Be(BH₄)₂ (C2/c) was studied in HSE, where its calculated smallest direct gap equals 7.98 eV and its calculated SOC-corrected band gap equals 7.74 eV.
BaY₂S₄ (Cmcm) was studied in HSE, where its calculated smallest direct gap equals 2.45 eV and its calculated SOC-corrected band gap equals 2.17 eV.